Simulation summary

compound; space group; theory; remark; result
Ni(111)–HfSiO4(100) interface; -; r²SCAN+rVV10; -; spacing 1.86 Å
F-43m ZnS(110) on P21/m PbTi3O7(100); -; r²SCAN+rVV10; -; "work of separation 0.851 J/m²; shortest distance across 1.89 Å; interface dipole 1.18 eV"
Fm-3m ThN(110) on P4132 Nb3Al2C(110), fit 2; -; r²SCAN+rVV10; -; "work of separation 3.28 J/m²; shortest distance across 1.91 Å; contact potential -1.37 eV"
Ir2GaAl; P4/mmm; PBEsol; -; "density 14.73 g/cm³; energy above competing phases 7 meV/atom; states at Fermi level 0.27 per eV per atom"
LiCl(100) (Fm-3m)/CuBSe2(110) (I-42d) junction; -; r²SCAN+rVV10 with HSE06 band edges; -; "valence offset (film less substrate) -2.29 eV; conduction offset (film less substrate) 3.25 eV"
ZrRh3(100) (Pm-3m)/SrHfO3(010) (Pnma) interface; -; r²SCAN+rVV10; -; "shortest distance across 2.10 Å; interface dipole 1.20 eV"
NiSi on ZnS(110); -; r2SCAN; -; interface energy 1.60 J/m²
Rh3Hf on amorphous Al2O3; -; r2SCAN; "a learned potential made the glass; this method failed a lab check: effective work function on HfO₂"; effective work function 4.36 eV
MgF2(100) (P42/mnm)/Ba2ZnN2(001) (I4/mmm) interface, lattice match 3; -; r²SCAN+rVV10; -; "work of separation 0.323 J/m²; shortest distance across 2.92 Å; interface dipole 1.16 eV"
P42/mnm MgF2(110) on Fm-3m Rb2PtCl6(100); -; r²SCAN+rVV10 with HSE06 band edges; -; "valence offset (film less substrate) -4.26 eV; conduction offset (film less substrate) 2.36 eV"
P63/mmc PtSb(10-10) on Amm2 BaTiO3(010); -; r²SCAN+rVV10; this method failed a lab check: work of separation; work of separation 0.673 J/m²
HfSe2(0001) (P-3m1)/TeO2(110) (P41212) junction; -; r²SCAN+rVV10 with HSE06 band edges; -; "valence offset (film less substrate) -0.0223 eV; conduction offset (film less substrate) -3.15 eV"
V4N(01-13) surface; P3121, trigonal; r2SCAN; -; work function 4.06 eV
SrF2(110) (Fm-3m)/TiNiSn(110) (F-43m) interface; -; r²SCAN+rVV10; -; "work of separation 1.12 J/m²; shortest distance across 1.96 Å; interface dipole -1.78 eV"
MgV3O4; P-4m2; r2SCAN; -; "largest atomic moment 2.11 μB; magnetisation 0.00 T; lead of parallel spins over the best other order -353 meV per magnetic atom"
LiH(100) (Fm-3m)/PbTiO3(100) (Pm-3m) interface; -; r²SCAN+rVV10; -; "work of separation 1.46 J/m²; shortest distance across 1.97 Å; interface dipole -0.214 eV"